Calculated properties

lithium and phosphorus co-doped GaN, hexagonal BN-like polymorph with planarity enforced, 12.5% and 12.5% of cation sites respectively, stress-free, one quasi-random Ga36Li6P6N48 cell by GGA-PBEsol (remark: not checked against measurements) => cell parameter a 3.283 Å, cell parameter c 4.605 Å
m-HfO₂, In_Hf-Hᵢ, charge +1, spin 1/2, about C1 symmetry, nucleus: O with 3 Hf at 2.17 to 2.27 Å and 1 In at 2.19 Å, 2.61 Å from the atom with the most spin by r2SCAN on HSE06 geometries (remark: in a test radical the isotropic part was over 25% off the all-electron value) => a_iso(¹⁷O) -2.62 MHz, anisotropic ¹⁷O hyperfine coupling constant b (A∥ = a + 2b) -4.73 MHz
polar Pca2₁ ZrO₂ with cation-site fractions of 3.12% Ca and 3.12% W, stress-free, one quasi-random Zr30CaWO64 cell, uniform polarization reversal through the tetragonal structure by r2SCAN+rVV10 => mean anion travel with respect to the cation sublattice 0.570 Å, effective charge of an anion over its travel -1.97 e
the third transition state in the aqueous cleavage of the Si-Si bond of SiF2-Si on an edge of a ten-atom cage cut from silicon and capped with H, as on a (100) face (a cluster model of silicon) by F⁻ with NH4⁺, 3 further explicit waters, etchant at 1 mol/L, its parts already together, associative path; at this point: Si-O forms by B3LYP-D4/C-PCM => Si(central)–Si(leaving) bond length 5.125 Å, unsigned wavenumber of the imaginary mode 124 cm-1, d(Si–O) of the forming bond 2.244 Å, bond angle between the attacking and departing groups 29 deg
dimerized 2×1 (100) surface of Si₀.₅Ge₀.₅ with one hydrogen atom chemisorbed on each dimer atom, band of the antisymmetric C-H stretch of CH3 bonded to N (the lower in wavenumber of 2 such; 5 modes per cell) at the reacting site after the step Si-H* + Hf(NEtMe)4 → Si-Hf(NEtMe)3* + HNEtMe, 1.2 nm² cell by GGA-PBEsol (remark: not checked against measurements; one random arrangement of the alloy; the product may have lower forms; rough, from few k-points) => per-cell infrared absorption intensity summed over x and y in the surface plane 270 km/mol
amorphous phase of In-Ga-Zn-O with 3:1:1 cation stoichiometry, Ga atom (bonded to 5 O at 1.89 to 2.07 Å), defect-free, quenched sample 7 by HSE06 on r2SCAN geometries (remark: such values missed their lab check; a learned potential made the glass) => ⁷¹Ga NMR quadrupolar coupling parameter C_Q -15.4 MHz
CH₃O on the hfac-covered Rh(111) surface (1.3 hfac nm⁻²), 1.57 nm² cell, hfac: hexafluoroacetylacetonate by RPBE//rev-vdW-DF2 (remark: the same calculation in rev-vdW-DF2 missed its lab check on clean surfaces; the clean surface's cell may differ in width) => adsorption energy penalty vs. the clean surface (positive = weaker binding) -0.11 eV
ZrF₄ in amorphous form, reaction ZrH3* + F* → Zr vacancy + ZrH3F(g) at a top Zr atom (originally bonded to 6 F), 1.39 nm² cell by rev-vdW-DF2//r2SCAN+rVV10 (remark: not checked against measurements; one site of one small amorphous model) => desorption energy (E_des) of the etch product 3.54 eV
MgO, point defect Re_Mg, charge -1, no free-carrier scattering, 1e20 defects/cm³ by HSE06 (partly with r2SCAN force constants) + T-matrix and Boltzmann transport (remark: the same calculation in r2SCAN missed its lab check on dopants that give free carriers; the defect's scattering is probably a little low) => reduction in lattice thermal conductivity at 300 K 39 %, defect-induced thermal resistivity at 300 K 12 m K/kW
gas-phase dissociative ionization e⁻ + Co(vtms)(CO)(NO) → Co(CO)(NO)⁺ + SiMe3(vinyl) + 2 e⁻, vtms: vinyltrimethylsilane by PBE0-D3(BJ)//ωB97X-D3(BJ) (remark: not checked against measurements) => thermodynamic energy threshold E_thr at 0 K 9.03 eV
amorphous phase of In-Ga-Zn-O with 1:2:1 cation stoichiometry, O atom (neighbours Ga at 1.86 Å (which has 4 O), Ga at 1.87 Å (5 O), Zn at 2.13 Å (4 O), In at 2.57 Å (7 O); 2.49 Å from the defect) at interstitial H (charge -1; as H on metal; nearest metals Zn at 1.7 Å, Ga at 1.9 Å, Zn at 2.4 Å, Ga at 2.5 Å and In at 3.4 Å) by LAK ΔSCF on r2SCAN geometries (remark: not checked against measurements; a learned potential made the glass; usually not the lowest form at this charge; without the cell's charged background, about 0.2 eV higher per unit of positive charge) => O 1s XPS binding energy shift vs. the mean over O atoms in the defect-free film -0.46 eV
surface reaction Zn(C₂H₅)₂_ads → Zn(C₂H₅)_ads + C₂H₅_ads over Pt(111) by RPBE//rev-vdW-DF2 (remark: it probably has a faster way to split; the saddle is mainly another motion than the bond's breaking) => barrier height from the adsorbed reactant to the transition state 0.04 eV, ETS − E(gas-phase reactant) -0.29 eV
saddle point for the gas-phase TaBr₅ + GeH₄ → TaHBr₄ + GeH₃Br ligand-exchange reaction, singlet path by ωB97X-D3(BJ) => bond-forming Ge···Br distance 2.60 Å, Mayer bond order (MBO) of the Ge–Br bond being formed 0.51
a-InGaZnO (In:Ga:Zn = 1:3:2) with one O atom replaced by F, charge +1, as a fluoride ion, with F bonded to Ga at 1.87 Å, Ga at 1.90 Å by r²SCAN (remark: a learned potential made the glass) => highest harmonic LVM wavenumber of the defect in a rigid host 520 cm-1, QTAIM charge of that F atom -0.77 e
gaseous TeH, name: tellurium monohydride by binary-encounter-Bethe (BEB) theory on G0W0 levels//ωB97X-D3(BJ) (remark: not checked against measurements) => electron-impact ionization rate constant (Maxwellian EEDF, Te = 2 eV) 5.4e-16 m³/s, electron-impact ionization rate constant (Maxwellian EEDF, Te = 3 eV) 3.3e-15 m³/s, electron-impact ionization rate constant (Maxwellian EEDF, Te = 5 eV) 1.6e-14 m³/s, electron-impact ionization rate constant (Maxwellian EEDF, Te = 10 eV) 6.2e-14 m³/s
six-coordinate site of α-AlF₃(011̄2), ligand transfer F* + TiCl4 → Cl* + TiFCl3, which hands Cl to a top Al atom (originally bonded to 6 F; already with 2 Cl in place of as many F), 1.92 nm² cell by HSE06-D3(BJ)//r2SCAN+rVV10 (remark: not checked against measurements; the ligand ends on another atom) => ΔEr from isolated reactants to desorbed products 0.12 eV